| formula | symmetry | theory | AFM transition temperature T_N (as used in spin dynamics) [K] | maximum magnon frequency ν_max (T = 300 K) [THz] | line width Δν of the topmost magnon mode at room temperature [THz] |
|---|---|---|---|---|---|
| Mn2ZnAs2 | Ibam | UppASD on a fit to orders in HSE06 | 659 | 24.5 | 1.7 |
| SrOs₂O₆ | #162 | UppASD on a fit to orders in HSE06 | 466 | 27.9 | 3.1 |